Simulation summary

r²SCAN+rVV10 run on otherwise hydrogen-terminated Si(111) surface, band of the Si-H stretch of SiH bonded to three Si (one mode per cell) at the reacting site after the step BH3(g) → BH2* + H* (at two neighbouring top atoms (bare Si and bare Si)), 1.2 nm² supercell (remark: not checked against measurements; the product may have lower forms) finished: infrared band strength per cell for out-of-plane polarisation = 11 km/mol
r²SCAN+rVV10 run on α-cristobalite SiO2(101) surface with 4.9 single silanol groups per nm², band of the O-H stretch of OH bonded to Zr (the 2nd highest in wavenumber of 3 such; one mode per cell) at the reacting site before the step Zr-O-H* + HfCl4 → Zr-O-HfCl3* + HCl (earlier: ZrCl4 binds at O-H and loses Cl as HCl, then H2O replaces the grafted group's Cl with OH, releasing HCl (three times)), 1.6 nm² supercell (remark: not checked against measurements) finished: infrared band strength per cell for out-of-plane polarisation = 0.2 km/mol
PBEsol run on a-InGaZnO4 terminated by OH at an areal density of 6.9 nm⁻², band of the scissor of CH2 bonded to C and Zn (one mode per cell) at the reacting site after the step O-H* + ZnEt2 → O-ZnEt* + C2H6, 1.2 nm² supercell (remark: not checked against measurements; one small patch, and a learned potential made the glass; the product may have lower forms; rough, from few k-points) finished: I_IR per cell (in-plane, x + y) = 0.1 km/mol
PBEsol run on otherwise clean Si0.25Ge0.75(001)-2×1, band of the bend of SiH bonded to two Ge and Si (the lower in wavenumber of 2 such; one mode per cell) at the reacting site before the step Cl* + H* → HCl(g) (at neighbouring atoms of two dimers in one row (Si-Cl and Si-H)), 2.5 nm² supercell (remark: not checked against measurements) finished: infrared band strength per cell for out-of-plane polarisation = 0.0 km/mol
PBEsol run on Ge(111) with a full monolayer of H in on-top sites, band of the symmetric Si-C stretch of CH3 bonded to Si (one mode per cell) at the reacting site after the step Ge-H* + SiMe3(NMe2) → Ge-SiMe3* + HNMe2, 1.2 nm² supercell (remark: not checked against measurements; the product may have lower forms) finished: infrared band strength per cell for out-of-plane polarisation = 5.4 km/mol
r²SCAN+rVV10 run on hydroxylated (-111) surface of monoclinic HfO2 with 2.3 terminal OH/nm² and 2.3 bridging OH/nm², band of the symmetric Hf-O stretch of OH bonded to two Hf (mixed with the bend of OH bonded to two Hf; one mode per cell) at the reacting site after the step OH* + MeSO3H → O3SMe* + H2O, 1.3 nm² supercell (remark: not checked against measurements; the product may have lower forms; less sure, as it couples to atoms that were held) finished: infrared band strength per cell for out-of-plane polarisation = 13 km/mol
r²SCAN+rVV10 run on pristine Ru(0001) slab, band of the symmetric Ru-C stretch of CH2 bonded to C and two Ru (one mode per cell) at the reacting site after the step Et* → CH2=CH2* + H* (earlier: Et is adsorbed alone), 1.0 nm² supercell (remark: not checked against measurements; the product may have lower forms) finished: infrared band strength per cell for out-of-plane polarisation = 0.3 km/mol
rev-vdW-DF2 run on hydroxylated α-Al2O3(0001) with a bridging OH density of 15.3 nm⁻², band of the bend of OH bonded to two Al (mixed with the wag of CH2 bonded to C and Ru; the 2nd highest in wavenumber of 3 such; one mode per cell) at the reacting site after the step Ru(dmbd)(CO)3 → Ru(dmbd)(CO)2* + CO (dmbd = 2,3-dimethylbutadiene), 1.4 nm² supercell (remark: not checked against measurements; the product may have lower forms) finished: infrared band strength per cell for out-of-plane polarisation = 2.2 km/mol